Simulation summary

Compound	Space group	Theory	Remark	Energy difference ΔE with respect to the octahedral 1T phase [meV atom⁻¹]
PdSe2	P63/mmc	PET-OMAD-S (machine-learned potential)	doubtful: it includes the strain energy of another functional's geometry	296.6
TaTe2	Pa-3	GGA-PBEsol	doubtful: it includes the strain energy of another functional's geometry	389.0
TiTe2	Pa-3, no. 205	DFT-LDA	doubtful	258.6
VTe2	Pa-3, no. 205	HSE06 hybrid DFT	doubtful: it includes the strain energy of another functional's geometry	-260.8
PtTe2	P63mc	DFT-LDA	doubtful: it includes the strain energy of another functional's geometry	35.27
SiTe2	Pa-3, no. 205	PET-OMat-S (machine-learned potential)	doubtful: it includes the strain energy of another functional's geometry	127.0
TiS2	P63/mmc	HSE06+D3(BJ)	doubtful: it includes the strain energy of another functional's geometry	161.9
2H-VS2	P6_3/mmc, no. 194	RPA@PBEsol	doubtful: it includes the strain energy of another functional's geometry	-1.98